First-principles data

When Nb replacing Sc (NbSc) in Sc2Zn3In3 (Pmmm) (sublattice concentration 1/8) is calculated with DFT (PBEsol), the near-Fermi-level density of states (DOS, window half-width ≈ 0.4 eV) is 0.418 states/eV per atom. We ran DFT (PBEsol) on Ba2OHI (C2/m) and found that its volume per atom is 27 Å^3/atom. We ran DD-r²SCANH on K replacing Bi (KBi) in alpha-bismuth(III) selenide (sublattice concentration 1/14) and found that its theoretical largest energy gap near the Fermi level is 0.931 eV. Measurements on undoped Bi2Se3 (tetradymite, R-3m) find a band gap of 0.27 eV (298 K). We ran DFT-LDA on In substituting for Sn (site 2 of 2) in ZrNbSn2S8 (Pm) (1 in 8) and found that its near-Fermi-level density of states (DOS, window half-width ≈ 0.4 eV) is 0.218 states/eV per atom. When Pb2CdSnSe4 (R3m) is calculated with HSE06 hybrid DFT, the theoretical minimum direct band gap is 0.665 eV. We ran PET-OMAD-S (machine-learned potential) on Ti3Bi (100) (I4/mcm) (d_slab = 10.7 Å) and found that its specific surface energy is 1.1 J/m^2. We ran DFT-LDA on ZrSnS2Te2 (P-3m1) and found that its near-Fermi-level density of states (DOS, window half-width ≈ 0.4 eV) is 0.454 states/eV per atom. When a (110)-oriented film of V3W6Cr2 (~8 Å thick, indexed on the ordered crystal's axes, outermost Cr replaced by Mn) is calculated with r2SCAN meta-GGA, the net magnetic moment μ is 0.3 Bohr magnetons per atom. We ran DFT (PBEsol) on a neutral Pd-on-Ga antisite defect (PdGa) in PdGa4Al (I4/mcm) (24-atom host supercell, chemical potentials taken from the elemental phases) and found that its energy of formation is -0.6 eV. When ordered Cd0.25Mg0.25Hg0.5S0.75Se0.25 (Pm) is calculated with DFT (PBEsol) (remark: doubtful: the gap is so narrow that the bands may be inverted), the effective mass of electrons is 0.04 m0. When the neutral S vacancy (VS) (6-fold site) in K2TiS3 (C2/c) (24-atom host supercell, chemical potentials taken from the elemental phases) is calculated with PET-OMat-S+D3(BJ) (machine-learned potential), the energy of formation is 2.8 eV. When a neutral Sb interstitial in Ga5AlAs2Sb4 (Pm) (24-atom cell, from the pure elements) is calculated with DFT-LDA (remark: doubtful: it includes the strain energy of another functional's geometry), the energy of formation is 2.7 eV. We ran r2SCAN meta-GGA on Sb replacing S (SbS) (site 1 of 3) in La3NiInS7 (P6_3) (sublattice concentration 1/14) (remark: not the ground state) and found that its net spin magnetisation per cell is 5 Bohr magnetons and its largest local spin magnetic moment μ_spin is 1.429 Bohr magnetons. When a sheet of Ga2SeS is calculated with MS-B86bl, the theoretical largest energy gap near the Fermi level is 2.325 eV and the theoretical energy gap between occupied and unoccupied states is 2.325 eV. We ran r²SCAN+D3(BJ)-ATM+SOC on P substituting for S (site 3 of 4) in Hg2Zn3S4Se (Cm) (1 in 20) (remark: doubtful: it includes the strain energy of another functional's geometry) and found that its substitutional energy is 2.0 eV. When ordered InP0.625As0.25Sb0.125 (Amm2) is calculated with HSE06 hybrid DFT, the theoretical largest energy gap near the Fermi level is 0.722 eV and the theoretical energy gap between occupied and unoccupied states is 0.722 eV.